- Fm$\bar{3}$m TiN(100) on a Pm$\bar{3}$m RbCaF$_{3}$(100) substrate: r²SCAN+rVV10 (remark: this method failed a lab check: work of separation) separation work 1.35 J/m²